{"compound": "Nb3W3Mo2", "space_group": "Cmm2", "system": "+3% uniaxial strain along [100]", "method": "r2SCAN", "near-Fermi-level density of states (DOS, window half-width ≈ 0.2 eV) [states/eV per atom]": 0.565, "strain energy [meV atom⁻¹]": 14.39, "σ (uniaxial, tension positive) [GPa]": 9.056}
{"compound": "NiOsY2Ge4", "space_group": "#38", "method": "HISS", "near-Fermi-level density of states (DOS, window half-width ≈ 0.2 eV) [states/eV per atom]": 0.366}
{"compound": "Zr6CBi", "space_group": "R-3", "system": "on the lattice of Zr6CSb", "method": "HSE06", "near-Fermi-level density of states (DOS, window half-width ≈ 0.2 eV) [states/eV per atom]": 0.327, "G_Hill [GPa]": 64.43, "aggregate Young's modulus Y (VRH) [GPa]": 164.3, "single-crystal elastic constant C11 [GPa]": 210.4, "single-crystal elastic constant C12 [GPa]": 72.28, "single-crystal elastic constant C13 [GPa]": 80.40}
{"compound": "B27 TiSi", "method": "rMS-RPBEl", "near-Fermi-level density of states (DOS, window half-width ≈ 0.2 eV) [states/eV per atom]": 0.290}
{"compound": "In3Ag3Y2Gd", "space_group": "#38", "method": "PBEsol", "near-Fermi-level density of states (DOS, window half-width ≈ 0.2 eV) [states/eV per atom]": 0.462, "spin polarization near EF [%]": -6.94, "maximum site-projected spin moment [μB]": 6.814}
{"compound": "Ti2Sr2Sb2OF2", "space_group": "#139", "system": "+0.75% (001) biaxial strain", "method": "r2SCAN", "near-Fermi-level density of states (DOS, window half-width ≈ 0.2 eV) [states/eV per atom]": 0.396, "strain energy [meV atom⁻¹]": 1.039, "avg. in-plane stress (+ = tension) [GPa]": 1.196}
{"compound": "ZnPd3", "space_group": "#65", "method": "LDA", "near-Fermi-level density of states (DOS, window half-width ≈ 0.2 eV) [states/eV per atom]": 0.841, "mean carrier speed at the Fermi energy [10⁵ m/s]": 3.871}
{"compound": "ZnPdCoCa2", "space_group": "#44", "system": "fixed Ca2IrPdZn cell", "method": "optPBE-vdW", "near-Fermi-level density of states (DOS, window half-width ≈ 0.2 eV) [states/eV per atom]": 0.600, "maximum site-projected spin moment [μB]": 0.114}
{"compound": "Al2Cr3NbC2", "space_group": "#156", "system": "-1% (0001) biaxial strain", "method": "PBEsol+SOC", "remark": "doubtful: the average over energy may be far from the value at the Fermi level itself, and can even change the other way", "near-Fermi-level density of states (DOS, window half-width ≈ 0.2 eV) [states/eV per atom]": 0.710}
{"compound": "Pd2TiZrSi4", "space_group": "#6", "method": "PBEsol", "near-Fermi-level density of states (DOS, window half-width ≈ 0.2 eV) [states/eV per atom]": 0.413}
{"compound": "W2NbTe6", "space_group": "#8", "method": "rVV10", "near-Fermi-level density of states (DOS, window half-width ≈ 0.2 eV) [states/eV per atom]": 0.505}
{"compound": "TiZrSiGe", "space_group": "#47", "method": "WC", "near-Fermi-level density of states (DOS, window half-width ≈ 0.2 eV) [states/eV per atom]": 0.545, "mean carrier speed at the Fermi energy [10⁵ m/s]": 3.618}
{"compound": "ordered Hf2.5Zr0.5N", "space_group": "#5", "method": "r2SCAN", "near-Fermi-level density of states (DOS, window half-width ≈ 0.2 eV) [states/eV per atom]": 0.638}
{"compound": "CuTlO2", "space_group": "#194", "system": "+3% (0001) biaxial strain", "method": "PBEsol", "remark": "doubtful: the average over energy may be far from the value at the Fermi level itself, and can even change the other way", "near-Fermi-level density of states (DOS, window half-width ≈ 0.2 eV) [states/eV per atom]": 0.655}
{"compound": "Ag2Mo", "space_group": "#63", "method": "N12", "near-Fermi-level density of states (DOS, window half-width ≈ 0.2 eV) [states/eV per atom]": 0.909}
{"compound": "SiTe", "space_group": "Imma", "system": "on the lattice of SiSe", "method": "LDA", "near-Fermi-level density of states (DOS, window half-width ≈ 0.2 eV) [states/eV per atom]": 0.288, "mean carrier speed at the Fermi energy [10⁵ m/s]": 4.761}